DFT results

β-silicon nitride, C_N–P_Si center, charge -1, spin 1/2, on the N site with 3 Si at a mean 1.74 Å, about Cs symmetry, nucleus: C with 1 P at 1.71 Å and 2 Si at 1.78 Å, part of the defect, 1.71 Å from the atom with the most spin by r2SCAN on HSE06 geometries (remark: this charge is never the stable one; in a test radical the isotropic part was over 25% off the all-electron value) → isotropic ¹³C hyperfine coupling a -6.23 MHz, axial ¹³C hyperfine coupling b (A∥ = a + 2b) 1.85 MHz
Pb substituting for Cu at the Σ5 (310)[001] symmetric tilt grain boundary in fcc Cu, one Pb atom per 0.20 nm² of boundary, pulled along its normal at 0 K with the lateral lattice held, 40-site bicrystal 3.6 Å across at its narrowest with boundaries 12 Å apart, strain counted from the clean bicrystal's length by r2SCAN meta-GGA → distance between the Cu-Cu neighbours that the load stretches most (at the highest stress) 3.38 Å, radius of the largest void, to the nearest nucleus (at the highest stress) 2.1 Å, largest lateral slip between neighbouring atoms (at the highest stress) 0.3 Å
surface reaction CH2CHCH2(a) → CH2CHCH(a) + H(a) on the Si termination of CoSi2(111) in the presence of 16.1 preadsorbed Si atoms per nm², 1.12 nm² surface supercell by RPBE//rev-vdW-DF2 → activation barrier from the adsorbed reactant 1.46 eV, reverse activation barrier from the separately adsorbed products 1.35 eV
dissociative electron ionisation of an isolated YI3 molecule into YI2⁺, atomic iodine and 2 outgoing electrons by B2GP-PLYP-D3(BJ)//ωB97X-D3(BJ) (remark: not checked against measurements) → thermochemical threshold energy at 0 K 10.29 eV
product complex of the gas-phase ligand exchange Ni(CH2CHCH2)Cp + Si2H6 → NiHCp + CH2CHCH2SiH2SiH3, S = 0 by ωB97X-D3(BJ) → entropy at 298 K and 1 bar relative to the separated reactants -159.0 J/(mol K), Ni-Si distance (additional bond between the two reactants) 2.21 Å, C-Si distance (additional bond between the two reactants) 2.97 Å, C-Si Mayer bond order (additional bond between the two reactants) 0.14, total Hirshfeld charge on the first reactant's atoms -0.03 e
Re on Mo's site in free-standing monolayer MoS2 (2H) under 4% biaxial tension by r2SCAN+rVV10 (remark: depends on the cell's size; a lower bound, as the guest's own compounds aren't counted; not checked against measurements) → formation energy when neutral (Mo-rich, with Re from hcp Re) 1.65 eV, formation energy when neutral (S-rich, with Re from hcp Re) -0.98 eV
gas-phase dissociative electron attachment e⁻ + Ru(PMe3) → Ru⁻ + PMe3 by ωB97M-V//ωB97X-D3(BJ) (remark: not checked against measurements; an atom's spin-orbit lowering may be too small) → thermochemical threshold energy at 0 K 0.67 eV
Ti-segregated Cu(111)/3C-SiC(-1-1-1) coincidence interface, C-terminated, 1 solute per 0.72 nm², 13:9 surface unit cell match, twist angle 13.9°, SiC strain -1.4% and -1.4% by DFT (PBEsol) (remark: the same calculation in r2SCAN missed its lab check; an idealized interface, with no sites tried inside the SiC; includes a transfer of charge that parted faces wouldn't have) → Rice-Wang change in the work of separation per solute atom (negative if embrittling) (solute on the SiC fracture surface) -1.94 eV
Si40O70 model of amorphous SiOₓ with x = 1.75, reaction Si-O + NH3 → Si-NH2 + H-O of one molecule with one Si-O bond, post-reaction structure for one scissile bond (1.63 Å, chosen for a low TS), attacked Si center bound to 4 O, leaving-group O to 2 Si at 140° to the scissile bond by r2SCAN+rVV10 (remark: the glass is a bond-switching model) → Bader charge of the attacked Si 3.23 e, Bader charge of the leaving O -1.46 e, Bader charge of the molecule's N -1.66 e, Bader charge of the transferred H 0.66 e
Rh2Ga9 (space group Pc), r2SCAN structure, axes b < a < c by HSE06 hybrid DFT → product ρλ of resistivity and mean free path (constant mean free path, from the conductivity's mean over directions) 31.2 ×10⁻¹⁶ Ω m²
polar tetragonal (P4mm) BaTiO3(001) slab between the (001) faces of two short-circuited silver electrodes, 17 cation planes thick, ending in BaO, fcc Ag strained to fit the film, abrupt single-domain model by TASK on r2SCAN+rVV10 geometries (remark: not checked against measurements; sensitive to the k-mesh) → out-of-plane electric field in the film (negative if it opposes the polarization) -2.8 MV/cm
Al1 As4 In3 (space group P-43m, No. 215), P_i defect, alloy with an ordered atomic arrangement by HSE06 hybrid DFT (remark: a lower state may be missing; this method missed its lab check on levels) → zero phonon line (hole capture at charge 0) 0.84 eV, relaxation energy (hole capture at charge 0) 0.76 eV
gaseous SiF(NMe2), name: (dimethylamido)fluorosilicon by binary-encounter-Bethe (BEB) theory on Hartree-Fock orbitals with an ωB97M-V threshold (remark: not checked against measurements) → peak total electron-impact ionization cross section 11.1 Å², electron energy at the peak of the ionization cross section 79 eV
amorphous indium gallium zinc oxide with an atomic ratio of In:Ga:Zn = 2:3:1, O atom (bonded to 1 In and 2 Ga; 3.67 Å from the defect) at interstitial H (charge -1; as a hydroxyl; nearest metals Ga at 2.4 Å, In at 2.6 Å, Ga at 2.6 Å, In at 3.0 Å and Zn at 3.1 Å) by LAK on r2SCAN geometries (remark: such values missed their lab check; a learned potential made the glass; metals trap two of the electrons, and in HSE06 such forms are almost never as stable as charge +1) → quadrupole coupling C_Q of ¹⁷O 5.06 MHz
gaseous ZrF2(OH)2, name: difluorodihydroxozirconium by CCSD(T)//ωB97X-D3(BJ) (remark: not checked against measurements) → vertical ionization energy 12.31 eV, adiabatic ionization energy 11.36 eV
monoclinic (P21/c) Hf0.5Zr0.5O2 with Ca on 3.12% of the cation sites and compensating vacancies on 1.56% of the O sites, clamped to the polar phase's (001) plane at -1% biaxial strain, in its own lowest orientation, one quasi-random Zr16Hf15CaO63 cell by r2SCAN+rVV10 → density 7.871 g/cm³, effective polar phonon frequency 356 cm-1
Si(100)-(2×1) with one OH and one H on each dimer (OH all on the same side of the row) and adsorbed N2O, adsorbed as the whole molecule, 0.85 per square nanometre by HSE06-D3//r2SCAN+rVV10 (remark: not checked against measurements; at best metastable, as a reacted form is lower in r2SCAN+rVV10) → adsorption energy (negative if bound) -0.26 eV
W (tungsten) (space group Im-3m, No. 229), one sulfur atom captured by a single vacancy, equilibrium vacancies, 1 bar H2S + 1 bar H2, compound formation excluded by PBEsol on rescaled r2SCAN geometries (remark: not checked against measurements) → log10 of the solubility in S atoms per host atom (100 °C) -30.5, log10 of the solubility in S atoms per host atom (400 °C) -17.5, log10 of the solubility in S atoms per host atom (800 °C) -11.3
amorphous oxide of Ga and Zn in the atomic ratio 5:1, Ga atom (bonded to 5 O; 3.89 Å from the defect) at an O vacancy holding one H (charge +1; as H on metal; the missing O was bonded to 3 Ga; nearest metals Ga at 1.8 Å, Ga at 2.2 Å, Ga at 2.4 Å, Ga at 3.3 Å and Ga at 3.5 Å) by r2SCAN meta-GGA (remark: not checked against measurements; a learned potential made the glass; without the cell's charged background, about 0.2 eV higher per unit of positive charge; with the core hole its sign may differ) → initial-state Ga 1s binding-energy shift (relative to its element's mean in the defect-free film) 0.01 eV, initial-state Ga 1s binding-energy shift (relative to the same atom without the defect) 0.25 eV
a single Ir adatom on Ir(111) under 1.5% of biaxial tension by r2SCAN+rVV10 (remark: this method missed its lab check on metal adatoms; the program warned about an electronic state) → adsorption energy from the free atom (negative if bound) -5.673 eV
low-density amorphous structure of InGaZnO4 at 5.53 grams per cubic centimetre, O atom (bonded to 1 In and 3 Zn; to 1 In, 1 Ga and 2 Zn without the defect; 3.99 Å from the defect) at interstitial H (charge -1; as a hydroxyl; nearest metals Ga at 2.4 Å, Zn at 2.5 Å, Ga at 2.7 Å, In at 2.9 Å and Zn at 3.0 Å) by r2SCAN meta-GGA (remark: not checked against measurements; a learned potential made the glass; metals trap two of the electrons, and in HSE06 such forms are almost never as stable as charge +1; includes a lasting rearrangement of the glass; without the cell's charged background, about 0.2 eV higher per unit of positive charge; with the core hole its sign may differ) → initial-state O 1s binding-energy shift (relative to its element's mean in the defect-free film) -1.14 eV, initial-state O 1s binding-energy shift (relative to the same atom without the defect) -0.99 eV
an N vacancy in a stack of amorphous SiO2 between TaN(001) electrodes with 4.0 more O per nm², 4.4 Å inside the electrode from interface 1, at a site bonded to 6 Ta, 8.0×10¹³ per cm² by r2SCAN meta-GGA (remark: one site in one model; only its sign was checked against measurements) → shift of the electron barrier (positive if the effective work function rises) -0.15 eV
amorphous indium gallium zinc oxide with an atomic ratio of In:Ga:Zn = 1:3:6, metal atom (of those within 4 Å) whose 1s level changes most at interstitial H (charge +1) by r2SCAN ΔSCF (remark: not checked against measurements; a learned potential made the glass; some sites aren't minima in HSE06; some sites include a lasting rearrangement of the glass) → scatter (1σ) of the core-level Zn 2p binding-energy shift (over 10 sites where that is Zn) 0.42 eV
reaction Ni(PF3)4(g) + 6 SiH2Cl2(g) → NiSi2(s) + 4 SiHCl3(g) + 4 PF3(g) + 4 H2(g), per Ni(PF3)4 consumed by r2SCAN+rVV10//rev-vdW-DF2 (remark: this method missed its lab check, putting depositions too far uphill) → electronic reaction energy 1.05 eV, reaction free energy with each gas at 1 bar (200 °C) -2.29 eV, reaction free energy with each gas at 1 bar (300 °C) -2.89 eV, reaction free energy with each gas at 1 bar (400 °C) -3.50 eV